Calculated properties

aqueous cleavage of the Si-H bond of Si(OSiH3)(SiH3)2-H (a cluster model of silicon's native oxide) by F⁻, 3 additional explicit H₂O, etchant at 1 mol L⁻¹, associative reaction path
functional: DLPNO-CCSD(T)/CBS//B3LYP-D4 plus ωB97M-V/SMD solvation
remark: this method missed its lab check; the change with temperature is unreliable
log10 of the Eyring rate per bond in s⁻¹ (80 °C, 1 mol/L of etchant): -3.5

parallel-stacked bilayer MoS2 in AbA AbA registry, ε_biaxial = -4%, registry given bottom first, anions in caps
functional: rev-vdW-DF2
remark: not checked against measurements; sensitive to the choice of valence shells
energy relative to AbA BcB stacking: 60.82 meV per unit cell
interlayer spacing between the facing atomic planes: 3.636 Å